Ge$_{2}$Si (space group Pmn2$_{1}$)
functional: GFN1-xTB (tight binding)
volume: 23.5 Å³ per atom

Mo$_{3}$Cr$_{3}$Si$_{2}$ (space group R32)
functional: DFT (PBE)
volume: 13.2 Å³ per atom